Simulation summary

crystal	system	theory	remark	result
Ru(dmbd)(CO)3 adsorbed on Ru(10-15)	dmbd: 2,3-dimethylbutadiene	r²SCAN+rVV10//rev-vdW-DF2	the same calculation in rev-vdW-DF2 missed its lab check	adsorption energy (negative if bound) -4.77 eV; formation energy (against Ru(s), CH4(g), H2O(g) and H2(g)) 7.88 eV
MoO₂Cl₂ adsorbate on the mixed molybdenum/nitrogen termination of beta-Mo₂N(001)	-	r²SCAN+rVV10//rev-vdW-DF2	the same calculation in rev-vdW-DF2 missed its lab check	adsorption energy (negative if bound) -6.04 eV; formation energy (against Mo(s), HCl(g), H2O(g) and H2(g)) -6.36 eV
CH2CNH adsorbed on Si-terminated CoSi2(111)	-	rev-vdW-DF2	this method missed its lab check	adsorption energy (negative if bound) -2.21 eV; formation energy (against CH4(g), NH3(g) and H2(g)) 2.09 eV
SiMe3(NMe2) adsorbed on hydroxylated monoclinic HfO2(001), with 7.6 bridging OH per nm²	molecularly adsorbed at 0.95 per nm²	rev-vdW-DF2//r²SCAN+rVV10	not checked against measurements	adsorption energy (negative if bound) -0.85 eV
tBuOH adsorbed on bare W(110)	molecularly adsorbed at 0.88 per nm²	rev-vdW-DF2	the same calculation in r2SCAN+rVV10 missed its lab check	adsorption energy (negative if bound) -1.02 eV
SiH(NMe2)3 adsorbed on Si(110), with one H on each top Si atom	molecularly adsorbed at 0.80 per nm²	ωB97M-V//r²SCAN+rVV10	not checked against measurements	adsorption energy (negative if bound) -0.64 eV
SiMe3Cl adsorbed on chlorinated rutile TiO2(110), with 2.6 terminal Cl and 2.6 bridging Cl per nm²	molecularly adsorbed at 0.87 per nm²	RPBE-D3//r²SCAN+rVV10	not checked against measurements; depends on the slab's thickness	adsorption energy (negative if bound) -0.65 eV
XeF2 adsorbed on α-cristobalite SiO2(101) with 4.9 Si-CH3 per nm²	coverage 0.61 per nm², intact	r²SCAN+rVV10	not checked against measurements; at best metastable, as a reacted form is lower in r2SCAN+rVV10	adsorption energy (negative if bound) -0.30 eV
thiophene adsorbed on hydroxylated α-Al2O3(0001), with 15.3 bridging OH per nm²	coverage 0.73 per nm², intact	RPBE-D3//r²SCAN+rVV10	not checked against measurements	adsorption energy (negative if bound) -0.52 eV
F(ads) on Rh(111)	-	rev-vdW-DF2	this method missed its lab check	adsorption energy (negative if bound) -3.77 eV; formation energy (against HF(g) and H2(g)) 0.12 eV
octafluorocyclobutane adsorbed on TiN(111), with a full layer of O in the places of the next N	molecularly adsorbed at 1.08 per nm²	r²SCAN+rVV10	not checked against measurements; an idealized termination	adsorption energy (negative if bound) -0.42 eV
AlMe2Cl adsorbed on hydroxylated tetragonal SrTiO3(001), SrO-ended, with 3.3 OH that bridge two Sr and 3.3 lattice OH per nm²	molecularly adsorbed at 0.83 per nm²	ωB97M-V//r²SCAN+rVV10	not checked against measurements; partly dissociated, with a bond stretched by over 18%; the real surface's reconstruction is left out; counts from the monomer, though the vapour can be largely dimers; the surface is metastable, as it has a lower form	adsorption energy (negative if bound) -3.22 eV
HfCl₄ on clean Si₀.₅Ge₀.₅(100), p(2×2) reconstruction with asymmetric (buckled) dimers	molecularly adsorbed at 0.82 per nm²	r²SCAN+rVV10	this method missed its lab check; one random arrangement of the alloy	adsorption energy (negative if bound) -1.48 eV
O2 adsorbed on Al/Ir-terminated IrAl(110)	-	RPBE//rev-vdW-DF2	the same calculation in rev-vdW-DF2 missed its lab check; some starts fell apart, so it may be short-lived	adsorption energy (negative if bound) -0.52 eV; formation energy (against H2O(g) and H2(g)) 4.21 eV
MeNH2 adsorbed on bare monoclinic ZrO2(-111)	molecularly adsorbed at 0.75 per nm²	RPBE-D3//r²SCAN+rVV10	-	adsorption energy (negative if bound) -1.32 eV
SiBr₄/C54-TiSi₂(131) (Si/Ti-terminated, axis convention a < b < c)	-	rev-vdW-DF2	this method missed its lab check; a pose with a barely broken bond is lower; some starts fell apart, so it may be short-lived	adsorption energy (negative if bound) -0.97 eV; formation energy (against HBr(g), SiH4(g) and H2(g)) -3.96 eV